{"formula": "Pd in place of one Ti atom 1.0 Å below the Si-terminated C49-TiSi2(021) surface", "case": "axes a < c < b", "xc": "rev-vdW-DF2", "remark": "this method missed its lab check on pure metals; the real surface would probably be partly covered by its own adatoms", "E_f(Pd_Ti) with respect to solid Pd and Ti [eV]": 1.10, "ΔE_seg (this site minus the equivalent site at 4.5 Å depth) [eV]": -1.33}